First-principles data

ZnNi3O5 (space group #57); r2SCAN+U (remark: the magnetic order is undecided); largest atomic magnetic moment: 1.43 μB; magnetization: 0.56 T; magnitude of the spin polarization at the Fermi level: 100 %; ferromagnetic stabilization energy relative to the lowest competing magnetic order: 0.0 meV per magnetic atom
Gd6CoTe2 (space group #189); DFT (r2SCAN); largest atomic magnetic moment: 7.45 μB; magnetization: 2.20 T; magnitude of the spin polarization at the Fermi level: 4 %
Nb3V3O8 (space group #11); r2SCANh; largest atomic magnetic moment: 2.19 μB; magnetization: 0.00 T; ferromagnetic stabilization energy relative to the lowest competing magnetic order: -95 meV per magnetic atom
RbK3Mg2Sb2 (space group #99); DFT (r2SCAN) (remark: the magnetic order is undecided); largest atomic magnetic moment: 0.05 μB; magnetization: 0.00 T; magnitude of the spin polarization at the Fermi level: 2 %